Relaxed structures from a DFT study of H2O adsorbed on Ru(0001) precovered with 1.3 dmbd per nm²

They can include metastable forms and reference structures, such as a clean host or a free molecule. Learned potentials proposed many of the starting structures, and made any amorphous part.

A slab (C12H22ORu100), relaxed in rev-vdW-DF2 with the first 50 atoms held:
135
Lattice="13.5531 0 0 -6.7765 11.7373 0 0 0 25" pbc="T T F"
Ru 0 1.565 6
Ru 2.711 1.565 6
Ru 5.421 1.565 6
Ru 8.132 1.565 6
Ru 10.842 1.565 6
Ru -1.355 3.912 6
Ru 1.355 3.912 6
Ru 4.066 3.912 6
Ru 6.777 3.912 6
Ru 9.487 3.912 6
Ru -2.711 6.26 6
Ru 0 6.26 6
Ru 2.711 6.26 6
Ru 5.421 6.26 6
Ru 8.132 6.26 6
Ru -4.066 8.607 6
Ru -1.355 8.607 6
Ru 1.355 8.607 6
Ru 4.066 8.607 6
Ru 6.776 8.607 6
Ru -5.421 10.955 6
Ru -2.711 10.955 6
Ru 0 10.955 6
Ru 2.711 10.955 6
Ru 5.421 10.955 6
Ru 1.355 0.782 8.138
Ru 4.066 0.782 8.138
Ru 6.777 0.782 8.138
Ru 9.487 0.782 8.138
Ru 12.198 0.782 8.138
Ru 0 3.13 8.138
Ru 2.711 3.13 8.138
Ru 5.421 3.13 8.138
Ru 8.132 3.13 8.138
Ru 10.843 3.13 8.138
Ru -1.355 5.477 8.138
Ru 1.355 5.477 8.138
Ru 4.066 5.477 8.138
Ru 6.777 5.477 8.138
Ru 9.487 5.477 8.138
Ru -2.711 7.825 8.138
Ru 0 7.825 8.138
Ru 2.711 7.825 8.138
Ru 5.421 7.825 8.138
Ru 8.132 7.825 8.138
Ru -4.066 10.172 8.138
Ru -1.355 10.172 8.138
Ru 1.355 10.172 8.138
Ru 4.066 10.172 8.138
Ru 6.777 10.172 8.138
Ru 1.354 8.605 10.231
Ru 0.001 1.568 10.27
Ru 2.706 1.567 10.284
Ru 5.417 1.571 10.272
Ru 8.142 1.566 10.283
Ru 10.843 1.565 10.284
Ru -1.359 3.92 10.266
Ru 1.359 3.906 10.28
Ru 4.066 3.918 10.262
Ru 6.782 3.914 10.26
Ru 9.482 3.918 10.274
Ru -0.005 6.248 10.28
Ru -2.712 6.258 10.274
Ru 2.715 6.264 10.288
Ru 5.433 6.25 10.277
Ru 8.125 6.258 10.267
Ru -4.059 8.624 10.272
Ru -1.358 8.614 10.29
Ru 4.063 8.606 10.286
Ru 6.77 8.615 10.268
Ru 0.009 10.947 10.28
Ru -5.426 10.957 10.27
Ru -2.717 10.956 10.252
Ru 2.707 10.956 10.272
Ru 5.426 10.955 10.278
Ru 1.349 0.78 12.34
Ru 4.045 0.805 12.337
Ru 6.763 0.818 12.344
Ru 9.521 0.792 12.334
Ru 12.193 0.787 12.341
Ru -0.019 3.117 12.333
Ru 2.731 3.118 12.335
Ru 8.14 3.096 12.337
Ru 10.866 3.11 12.335
Ru 5.382 3.151 12.321
Ru -1.334 5.452 12.328
Ru 4.066 5.477 12.327
Ru -2.715 7.844 12.348
Ru -0.025 7.797 12.339
Ru 5.396 7.845 12.326
Ru 8.151 7.882 12.338
Ru -4.083 10.207 12.333
Ru 4.102 10.189 12.337
Ru 6.78 10.177 12.338
Ru 1.357 5.442 12.362
Ru 6.75 5.481 12.433
Ru 9.489 5.498 12.408
Ru 2.753 7.832 12.352
Ru 1.384 10.153 12.431
Ru -1.342 10.193 12.457
C 9.354 6.981 14.123
C 1.185 8.669 14.077
H 0.325 7.9 14.215
C -1.09 11.617 14.155
H 6.542 0.651 14.251
H 8.47 7.671 14.322
C 9.184 5.589 14.547
H -3.298 7.478 14.543
H 2.091 8.224 14.547
C 0.807 10.016 14.498
C -0.679 10.271 14.523
H 8.364 2.874 14.603
C 7.833 5.024 14.619
C 6.641 5.811 14.604
H 4.793 0.297 14.654
O 1.378 5.36 14.691
H 0.69 4.661 14.768
H 2.23 4.873 14.763
H 6.693 6.88 14.831
H 5.744 5.329 15.002
H 6.675 3.255 15.09
C 7.713 3.609 15.138
H -2.31 5.443 15.171
H 10.376 3.902 15.268
C 10.27 4.987 15.413
H 2.724 10.487 15.396
H 8.333 0.084 15.456
H -1.339 8.449 15.518
H -2.566 9.742 15.454
C 1.659 10.727 15.529
C -1.491 9.538 15.571
H 8.048 3.569 16.192
H 10.057 5.173 16.484
H -1.187 9.867 16.583
H 1.356 10.426 16.551

A slab (C12H22ORu100), relaxed in rev-vdW-DF2 with the first 50 atoms held:
135
Lattice="13.5531 0 0 -6.7765 11.7373 0 0 0 25" pbc="T T F"
Ru 0 1.565 6
Ru 2.711 1.565 6
Ru 5.421 1.565 6
Ru 8.132 1.565 6
Ru 10.842 1.565 6
Ru -1.355 3.912 6
Ru 1.355 3.912 6
Ru 4.066 3.912 6
Ru 6.777 3.912 6
Ru 9.487 3.912 6
Ru -2.711 6.26 6
Ru 0 6.26 6
Ru 2.711 6.26 6
Ru 5.421 6.26 6
Ru 8.132 6.26 6
Ru -4.066 8.607 6
Ru -1.355 8.607 6
Ru 1.355 8.607 6
Ru 4.066 8.607 6
Ru 6.776 8.607 6
Ru -5.421 10.955 6
Ru -2.711 10.955 6
Ru 0 10.955 6
Ru 2.711 10.955 6
Ru 5.421 10.955 6
Ru 1.355 0.782 8.138
Ru 4.066 0.782 8.138
Ru 6.777 0.782 8.138
Ru 9.487 0.782 8.138
Ru 12.198 0.782 8.138
Ru 0 3.13 8.138
Ru 2.711 3.13 8.138
Ru 5.421 3.13 8.138
Ru 8.132 3.13 8.138
Ru 10.843 3.13 8.138
Ru -1.355 5.477 8.138
Ru 1.355 5.477 8.138
Ru 4.066 5.477 8.138
Ru 6.777 5.477 8.138
Ru 9.487 5.477 8.138
Ru -2.711 7.825 8.138
Ru 0 7.825 8.138
Ru 2.711 7.825 8.138
Ru 5.421 7.825 8.138
Ru 8.132 7.825 8.138
Ru -4.066 10.172 8.138
Ru -1.355 10.172 8.138
Ru 1.355 10.172 8.138
Ru 4.066 10.172 8.138
Ru 6.777 10.172 8.138
Ru 10.839 1.566 10.235
Ru 2.707 6.253 10.23
Ru -0.006 1.568 10.28
Ru 2.711 1.566 10.274
Ru 5.426 1.574 10.273
Ru 8.13 1.574 10.279
Ru -1.364 3.913 10.278
Ru 1.348 3.897 10.27
Ru 4.063 3.914 10.28
Ru 6.769 3.917 10.253
Ru 9.495 3.905 10.281
Ru -2.702 6.266 10.259
Ru 0.003 6.268 10.287
Ru 5.416 6.259 10.283
Ru 8.126 6.261 10.276
Ru -4.067 8.612 10.283
Ru -1.355 8.608 10.288
Ru 1.361 8.611 10.27
Ru 4.06 8.603 10.278
Ru 6.776 8.612 10.281
Ru 2.703 10.946 10.274
Ru -5.421 10.955 10.26
Ru -2.715 10.957 10.275
Ru -0.006 10.959 10.274
Ru 5.42 10.957 10.284
Ru 1.354 0.78 12.338
Ru 4.075 0.789 12.339
Ru 6.748 0.789 12.332
Ru 9.471 0.757 12.349
Ru 0.02 3.137 12.333
Ru 2.717 3.09 12.334
Ru 5.391 3.123 12.334
Ru 1.345 5.436 12.337
Ru -1.348 5.475 12.325
Ru 6.743 5.481 12.337
Ru 9.491 5.51 12.34
Ru -2.725 7.844 12.327
Ru 5.429 7.841 12.327
Ru -4.057 10.195 12.332
Ru -1.384 10.208 12.329
Ru 1.354 10.209 12.328
Ru 4.087 10.152 12.327
Ru 6.758 10.192 12.33
Ru 12.224 0.772 12.352
Ru 10.864 3.115 12.447
Ru 8.141 3.158 12.441
Ru 4.083 5.475 12.355
Ru 2.707 7.831 12.423
Ru 8.12 7.847 12.366
Ru -0.049 7.843 12.463
C 10.639 1.673 14.11
C 8.356 4.614 14.126
C 2.488 6.359 14.091
H 9.781 0.9 14.233
H 9.207 5.39 14.242
H 1.625 5.612 14.253
C 10.244 3.018 14.514
C 8.757 3.268 14.512
H 3.395 5.895 14.536
C 2.214 7.726 14.539
H 11.545 1.242 14.584
H 7.457 5.04 14.611
C -0.328 7.331 14.582
C 0.81 8.201 14.589
O 8.11 7.947 14.694
H 1.25 10.361 14.697
H -0.21 6.262 14.789
H 7.263 8.445 14.759
H -4.747 8.638 14.772
H -1.255 7.749 14.987
H -0.44 9.913 15.059
C 0.604 9.586 15.168
H 4.219 7.948 15.303
H 3.283 9.451 15.349
H 6.85 2.751 15.407
H -1.407 3.507 15.431
H 8.044 1.439 15.458
C 7.92 2.53 15.537
C 11.079 3.747 15.546
H -2.586 4.839 15.461
C 3.215 8.362 15.482
H 0.86 9.587 16.244
H 2.936 8.16 16.534
H 8.217 2.832 16.559
H 10.765 3.456 16.567

A slab (C12H22ORu100), relaxed in rev-vdW-DF2 with the first 50 atoms held:
135
Lattice="13.5531 0 0 -6.7765 11.7373 0 0 0 25" pbc="T T F"
Ru 0 1.565 6
Ru 2.711 1.565 6
Ru 5.421 1.565 6
Ru 8.132 1.565 6
Ru 10.842 1.565 6
Ru -1.355 3.912 6
Ru 1.355 3.912 6
Ru 4.066 3.912 6
Ru 6.777 3.912 6
Ru 9.487 3.912 6
Ru -2.711 6.26 6
Ru 0 6.26 6
Ru 2.711 6.26 6
Ru 5.421 6.26 6
Ru 8.132 6.26 6
Ru -4.066 8.607 6
Ru -1.355 8.607 6
Ru 1.355 8.607 6
Ru 4.066 8.607 6
Ru 6.776 8.607 6
Ru -5.421 10.955 6
Ru -2.711 10.955 6
Ru 0 10.955 6
Ru 2.711 10.955 6
Ru 5.421 10.955 6
Ru 1.355 0.782 8.138
Ru 4.066 0.782 8.138
Ru 6.777 0.782 8.138
Ru 9.487 0.782 8.138
Ru 12.198 0.782 8.138
Ru 0 3.13 8.138
Ru 2.711 3.13 8.138
Ru 5.421 3.13 8.138
Ru 8.132 3.13 8.138
Ru 10.843 3.13 8.138
Ru -1.355 5.477 8.138
Ru 1.355 5.477 8.138
Ru 4.066 5.477 8.138
Ru 6.777 5.477 8.138
Ru 9.487 5.477 8.138
Ru -2.711 7.825 8.138
Ru 0 7.825 8.138
Ru 2.711 7.825 8.138
Ru 5.421 7.825 8.138
Ru 8.132 7.825 8.138
Ru -4.066 10.172 8.138
Ru -1.355 10.172 8.138
Ru 1.355 10.172 8.138
Ru 4.066 10.172 8.138
Ru 6.777 10.172 8.138
Ru 1.356 8.606 10.239
Ru -0.004 1.569 10.273
Ru 2.708 1.567 10.281
Ru 5.421 1.567 10.28
Ru 8.143 1.568 10.274
Ru 10.842 1.562 10.278
Ru -1.356 3.916 10.269
Ru 1.355 3.905 10.279
Ru 4.058 3.909 10.269
Ru 6.779 3.916 10.267
Ru 9.477 3.915 10.272
Ru -0.007 6.246 10.278
Ru -2.712 6.257 10.277
Ru 2.706 6.265 10.281
Ru 5.421 6.264 10.265
Ru 8.127 6.261 10.271
Ru -4.058 8.615 10.283
Ru -1.358 8.613 10.282
Ru 4.075 8.604 10.286
Ru 6.779 8.605 10.267
Ru 0.01 10.948 10.278
Ru -5.428 10.953 10.273
Ru -2.722 10.957 10.254
Ru 2.704 10.955 10.279
Ru 5.423 10.952 10.271
Ru 1.345 0.773 12.339
Ru 4.037 0.804 12.34
Ru 9.511 0.803 12.34
Ru 12.195 0.78 12.34
Ru -0.012 3.11 12.335
Ru 2.69 3.088 12.333
Ru 5.402 3.139 12.349
Ru 8.171 3.11 12.331
Ru 10.838 3.128 12.341
Ru 4.04 5.442 12.334
Ru -1.386 5.472 12.333
Ru 9.52 5.467 12.33
Ru -2.719 7.813 12.332
Ru -0.029 7.798 12.34
Ru 2.713 7.845 12.327
Ru 8.175 7.847 12.345
Ru -4.082 10.178 12.329
Ru 4.081 10.205 12.33
Ru 6.779 10.208 12.327
Ru 6.777 0.82 12.35
Ru 1.355 5.444 12.356
Ru 6.773 5.466 12.405
Ru 5.402 7.849 12.422
Ru 1.379 10.149 12.45
Ru -1.347 10.197 12.442
C 5.438 4.823 14.126
C 1.145 8.687 14.104
C -1.124 11.638 14.142
H 0.276 7.927 14.226
H 6.505 0.671 14.259
H 4.413 5.263 14.336
H 5.444 3.79 14.544
C 6.579 5.65 14.539
H 8.547 7.733 14.496
C 0.759 10.034 14.51
C -0.727 10.288 14.513
H 4.75 0.319 14.628
C 6.416 7.103 14.603
C 5.145 7.76 14.599
H 2.036 8.24 14.59
O 1.258 5.35 14.7
H 1.579 4.421 14.752
H 0.28 5.261 14.752
H 4.253 7.181 14.858
H 5.135 8.777 15.002
H 7.731 3.925 15.141
C 7.602 7.907 15.08
H 7.389 8.982 15.08
H 8.647 5.437 15.217
C 7.652 4.997 15.383
H -1.465 8.452 15.43
H -2.634 9.788 15.412
H 2.666 10.509 15.426
H 8.279 0.108 15.467
C -1.568 9.543 15.53
C 1.6 10.752 15.546
H 7.874 7.602 16.108
H 7.408 5.092 16.459
H -1.259 9.823 16.555
H 1.286 10.455 16.566

A slab (C12H22ORu100), relaxed in rev-vdW-DF2 with the first 50 atoms held:
135
Lattice="13.5531 0 0 -6.7765 11.7373 0 0 0 25" pbc="T T F"
Ru 0 1.565 6
Ru 2.711 1.565 6
Ru 5.421 1.565 6
Ru 8.132 1.565 6
Ru 10.842 1.565 6
Ru -1.355 3.912 6
Ru 1.355 3.912 6
Ru 4.066 3.912 6
Ru 6.777 3.912 6
Ru 9.487 3.912 6
Ru -2.711 6.26 6
Ru 0 6.26 6
Ru 2.711 6.26 6
Ru 5.421 6.26 6
Ru 8.132 6.26 6
Ru -4.066 8.607 6
Ru -1.355 8.607 6
Ru 1.355 8.607 6
Ru 4.066 8.607 6
Ru 6.776 8.607 6
Ru -5.421 10.955 6
Ru -2.711 10.955 6
Ru 0 10.955 6
Ru 2.711 10.955 6
Ru 5.421 10.955 6
Ru 1.355 0.782 8.138
Ru 4.066 0.782 8.138
Ru 6.777 0.782 8.138
Ru 9.487 0.782 8.138
Ru 12.198 0.782 8.138
Ru 0 3.13 8.138
Ru 2.711 3.13 8.138
Ru 5.421 3.13 8.138
Ru 8.132 3.13 8.138
Ru 10.843 3.13 8.138
Ru -1.355 5.477 8.138
Ru 1.355 5.477 8.138
Ru 4.066 5.477 8.138
Ru 6.777 5.477 8.138
Ru 9.487 5.477 8.138
Ru -2.711 7.825 8.138
Ru 0 7.825 8.138
Ru 2.711 7.825 8.138
Ru 5.421 7.825 8.138
Ru 8.132 7.825 8.138
Ru -4.066 10.172 8.138
Ru -1.355 10.172 8.138
Ru 1.355 10.172 8.138
Ru 4.066 10.172 8.138
Ru 6.777 10.172 8.138
Ru 6.78 3.92 10.236
Ru 1.357 8.607 10.229
Ru 0.004 1.564 10.27
Ru 2.707 1.563 10.283
Ru 5.421 1.572 10.274
Ru 8.143 1.579 10.286
Ru 10.842 1.562 10.287
Ru -1.353 3.917 10.269
Ru 1.362 3.903 10.28
Ru 4.066 3.915 10.268
Ru 9.48 3.906 10.274
Ru -0.004 6.245 10.277
Ru -2.713 6.255 10.28
Ru 2.714 6.263 10.284
Ru 5.41 6.272 10.26
Ru 8.135 6.254 10.268
Ru -4.063 8.614 10.268
Ru -1.359 8.617 10.284
Ru 4.066 8.609 10.281
Ru 6.78 8.61 10.278
Ru 0.014 10.944 10.286
Ru -5.424 10.955 10.275
Ru -2.717 10.955 10.252
Ru 2.707 10.959 10.277
Ru 5.428 10.952 10.277
Ru 1.353 0.78 12.343
Ru 4.037 0.79 12.333
Ru 6.775 0.798 12.341
Ru 9.518 0.782 12.337
Ru 12.202 0.778 12.34
Ru -0.003 3.106 12.33
Ru 2.741 3.115 12.33
Ru 5.4 3.149 12.341
Ru 10.876 3.098 12.33
Ru -1.331 5.473 12.32
Ru 4.062 5.487 12.32
Ru 6.744 5.497 12.33
Ru -2.709 7.85 12.326
Ru -0.035 7.794 12.33
Ru 5.419 7.834 12.332
Ru 8.126 7.839 12.327
Ru -4.078 10.165 12.334
Ru 4.098 10.194 12.34
Ru 6.787 10.168 12.341
Ru 1.36 5.434 12.36
Ru 2.759 7.827 12.354
Ru 1.387 10.151 12.435
Ru 8.147 3.149 12.465
Ru 9.541 5.521 12.455
Ru -1.335 10.203 12.464
C 1.181 8.611 14.041
C 7.063 4.128 14.145
H 6.798 5.246 14.247
H 0.318 7.838 14.188
C -1.072 11.571 14.184
H 6.566 0.593 14.258
C 9.231 6.208 14.523
H 2.09 8.154 14.503
C 0.817 9.948 14.503
C -0.666 10.22 14.531
H 6.239 3.566 14.625
C 8.406 3.771 14.582
C 9.48 4.793 14.586
H 4.815 0.254 14.684
H 2.413 5.153 14.737
O 1.45 5.354 14.692
H 8.231 6.61 14.726
H 11.165 3.398 14.828
H 1.016 4.476 14.777
H -3.522 6.849 14.909
H -1.975 5.121 15.014
C 10.795 4.37 15.209
H 9.429 2.035 15.431
H -1.368 8.37 15.444
H -2.569 9.683 15.425
H 2.737 10.348 15.423
H 7.654 1.984 15.521
C -1.499 9.459 15.544
C 8.527 2.645 15.585
C 1.674 10.589 15.572
H 1.577 11.682 15.571
H 10.684 4.269 16.306
H 8.566 3.055 16.613
H -1.196 9.741 16.571
H 1.371 10.224 16.573
